{"formula": "rhombohedral LaSeTeTl", "sg": "R3m, rhombohedral", "xc": "DFT (r2SCAN)", "formation energy [eV/atom]": -1.51}
{"formula": "triclinic ordered Cs₀.₅Rb₀.₅Hg", "sg": "P1̄, triclinic", "xc": "DFT (r2SCAN)", "formation energy [eV/atom]": -0.25}
{"formula": "β-sodium azide", "xc": "DFT-PBEsol", "formation energy [eV/atom]": -0.15, "experiment": "formation enthalpy 21.7 kJ/mol (298.15 K)"}
{"formula": "trigonal As₂O₆Ra", "sg": "P3̄1m, trigonal", "xc": "DFT (r2SCAN)", "formation energy [eV/atom]": -1.88}
{"formula": "monoclinic Co₅RhSc₄Sn₄", "sg": "Pm, monoclinic", "xc": "DFT (r2SCAN)", "formation energy [eV/atom]": -0.46}
{"formula": "orthorhombic B₂Fe₅Hf", "sg": "Immm, orthorhombic", "xc": "DFT (r2SCAN)", "formation energy [eV/atom]": -0.29}
{"formula": "monoclinic N₂S₂Sr₅", "sg": "C2/m, monoclinic", "xc": "hybrid DFT (HSE06)", "formation energy [eV/atom]": -1.24}
{"formula": "trigonal PbSr₅Te₆", "sg": "P3̄1m, trigonal", "xc": "DFT (r2SCAN)", "formation energy [eV/atom]": -1.72}
{"formula": "tetragonal CdMg₂S₅Zn₂", "sg": "I4̄m2, tetragonal", "xc": "AM05", "remark": "doubtful: it includes the strain energy of another functional's geometry", "formation energy [eV/atom]": -0.95}
{"formula": "trigonal PtSe₈Sn₂Ta", "sg": "P3m1, trigonal", "xc": "rVV10", "formation energy [eV/atom]": -0.38}
{"formula": "RuPdAs", "sg": "F-43m", "xc": "r²SCAN+SOC", "remark": "doubtful: it includes the strain energy of another functional's geometry", "formation energy [eV/atom]": -0.23}
{"formula": "monoclinic Au₆Pd₂Ta", "sg": "C2/m, monoclinic", "xc": "MACE-MPA-0 (machine-learned potential)", "formation energy [eV/atom]": -0.12}
{"formula": "Cr3Si-type Nb₃Pt", "xc": "DFT (r2SCAN)", "formation energy [eV/atom]": -0.46}
{"formula": "Ra2ScSbO6", "sg": "Fm-3m", "xc": "hybrid DFT (HSE06)", "formation energy [eV/atom]": -2.71}
{"formula": "monoclinic CaCdO₅Sr₃", "sg": "Cm, monoclinic", "xc": "DFT (r2SCAN)", "formation energy [eV/atom]": -2.69}
{"formula": "tetragonal La₅NS₄", "sg": "I4/mmm, tetragonal", "xc": "hybrid DFT (HSE06)", "remark": "doubtful: it includes the strain energy of another functional's geometry", "formation energy [eV/atom]": -2.11}